compound & case & theory & remark & E_B(O 1s) (adsorbate-free surface E_vac = 0, calibrated to one experimental line) [eV] & ΔE_B(O 1s) relative to the substrate line [eV] & initial-state O 1s chemical shift referenced to the substrate signal [eV] & final-state (screening) contribution to the O 1s binding energy shift from the substrate line [eV] \\
\hline
a-HfO2 functionalized with OH at 6.7 groups/nm² & surface O atom (bonded to H and Hf, and to Ti of the adsorbate; 0.3 Å below the adsorbate-free surface's top heavy atom) beside intact adsorbed Ti(OMe)4, adsorption density 0.84 nm⁻² & r²SCAN ΔSCF on r²SCAN+rVV10 geometries & its lab check passed, but had no case like this; one small patch, and a learned potential made the glass; a bond of the surface opens & 536.29 & 1.94 & 0.98 & 0.96 \\
SiO2(101) (α-cristobalite, single SiOH: 4.9 nm⁻²) & O atom (in C9H22O4V; bonded to C and V; one of 3 alike) of the adsorbed product of the step O-H* + VO(OiPr)3 → O-V(OH)(OiPr)3*, adsorption density 0.61 nm⁻² & r²SCAN ΔSCF on r²SCAN+rVV10 geometries & its lab check passed, but had no case like this; the product may have lower forms & 537.20 & -0.77 & 0.66 & -1.43 \\